Simulation summary

MgCdSTe [R3m, rhombohedral], Mn_Cd center (next to 1 S and 3 Te), substituted fraction x = 1/8 | r²SCAN | total spin magnetic moment of the cell: 5 μ_B | maximum atom-resolved spin moment: 4.311 μ_B
AgCu₄Zn₅(110) slab [P4/mmm, tetragonal], film 8.1 angstroms in thickness | SG4 (remark: doubtful: it includes the strain energy of another functional's geometry) | surface energy per unit area: 1.41 J m-2
Mo₂Pd₃(110) slab [I4/mmm, tetragonal], film 3.8 angstroms in thickness | PET-OMat-S (machine-learned potential) | surface energy per unit area: 1.93 J m-2
Ti₆Co₇Al₁₆ [Fm3̄m, cubic], Mn_Co center (site 1 of 2), substituted fraction x = 1/7 | r²SCAN | electronic DOS in a window of about ±0.4 eV centered on the Fermi energy: 0.642 states/eV per atom | spin polarization near E_F: -26.52 % | total spin magnetic moment of the cell: 4.975 μ_B | maximum atom-resolved spin moment: 2.356 μ_B
Cd2HgZn3Te6 [P31m] | MACE-MPA-0 (machine-learned potential) | incompressibility: 39 GPa
ScRu₂CoGa₄(112̄0) slab [R3̄m, rhombohedral], film 10.6 angstroms in thickness | r2SCAN+rVV10 | electronic DOS in a window of about ±0.2 eV centered on the Fermi energy: 0.542 states/eV per atom
ScMoC₂, (112̄0) thin film, ~8 Å thick, indexed on the ordered crystal's axes, outermost Sc replaced by Lu | HISS (remark: doubtful) | work function φ: 3.38 eV
Mg₂Pd₃Si [R3̄m, rhombohedral], Ge_Si center, substituted fraction x = 1/4 | r²SCAN | electronic DOS in a window of about ±0.4 eV centered on the Fermi energy: 0.243 states/eV per atom
Fr2ThI6 [P-3m1], (0001) surface, 13.7 Å film | PET-MAD-S 1.6+D3(BJ) (machine-learned potential) | surface energy per unit area: 0.11 J m-2
RuZn₄(110) slab [I4/m, tetragonal], film 17.7 angstroms in thickness | r²SCAN | surface energy per unit area: 1.12 J m-2
VRh₄Pt₄ [I4/mmm, tetragonal] | r2SCAN+SOC | electronic DOS in a window of about ±0.2 eV centered on the Fermi energy: 0.796 states/eV per atom
Mg₂Pd₃Sn(101̄0) slab [P3̄m1, trigonal], film 11.7 angstroms in thickness | HSE06 | calculated E_gap: 0.00 eV